Computed values

An H atom (neighbours In at 1.86 Å (which has 4 O), In at 2.17 Å (4 O), In at 2.43 Å (4 O); nearest O at 2.88 and 3.04 Å) at an O vacancy holding one H (charge 0; as H on metal; the missing O was bonded to 3 In; nearest metals In at 2.1 Å, In at 2.1 Å, In at 2.2 Å, In at 3.1 Å and Zn at 3.5 Å) in amorphous indium zinc oxide with an atomic In:Zn ratio of 5:1 was studied in HSE06 on r²SCAN geometries (remark: not checked against measurements; a learned potential made the glass; the structure isn't a minimum in HSE06; it may ionize in a larger cell; this form is never the stable one in HSE06), where its isotropic ¹H HFCC equals 34.9 MHz, its principal ¹H hyperfine coupling constant of least magnitude equals 31.0 MHz, its ¹H A-tensor principal value (middle by absolute value) equals 31.6 MHz and its A_max(¹H) (hyperfine principal value of largest magnitude) equals 42.1 MHz.
An H atom (neighbours Ga at 1.54 Å (which has 3 O); nearest O at 2.86 and 2.87 Å) at an O vacancy holding one H (charge 0; as H on metal; the missing O was bonded to 3 Ga; nearest metals Ga at 1.6 Å, Ga at 1.8 Å, Ga at 2.3 Å, Ga at 3.3 Å and Ga at 3.7 Å) in amorphous Ga2O3 (a-Ga2O3) was studied in r2SCAN (remark: not checked against measurements; a learned potential made the glass; this form is never the stable one in HSE06), where its isotropic ¹H HFCC equals 101 MHz, its principal ¹H hyperfine coupling constant of least magnitude equals 98.0 MHz, its ¹H A-tensor principal value (middle by absolute value) equals 100 MHz and its A_max(¹H) (hyperfine principal value of largest magnitude) equals 105 MHz.
An H atom (neighbours Ga at 1.68 Å (which has 4 O), Ga at 1.89 Å (4 O); nearest O at 2.56 and 2.60 Å) at an O vacancy holding one H (charge 0; as H on metal; the missing O was bonded to 2 In and 1 Ga; nearest metals Ga at 1.6 Å, In at 1.7 Å, Ga at 3.3 Å, In at 3.4 Å and Zn at 3.5 Å) in a-InGaZnO (In:Ga:Zn = 2:1:2) was studied in HSE06 on r²SCAN geometries (remark: not checked against measurements; a learned potential made the glass; it may ionize in a larger cell; this form is never the stable one in HSE06), where its isotropic ¹H HFCC equals 86 MHz, its principal ¹H hyperfine coupling constant of least magnitude equals 82.0 MHz, its ¹H A-tensor principal value (middle by absolute value) equals 82.0 MHz and its A_max(¹H) (hyperfine principal value of largest magnitude) equals 93.0 MHz.
An H that isn't a hydroxyl's at an O vacancy holding one H (charge 0; with one electron trapped on metals) in amorphous InGaZnO4 (a-InGaZnO4) was studied in HSE06 on r²SCAN geometries (remark: not checked against measurements; a learned potential made the glass; such forms are almost never the stable ones; most sites may ionize in a larger cell; some sites aren't minima in HSE06; some sites ionize in HSE06; some sites have a separate and much higher structure than the next lower charge's), where its mean isotropic hyperfine coupling constant of ¹H over the 3 sites bonded to 2 In equals 70 MHz, its isotropic ¹H hfcc, average of the 3 sites where it's bound to 1 In and 1 Ga equals 68 MHz, its isotropic ¹H hfcc, average of the 6 sites where it's bound to 1 In and 1 Zn equals 54 MHz and its mean isotropic hyperfine coupling constant of ¹H over the 6 sites bonded to 2 Zn equals 58 MHz.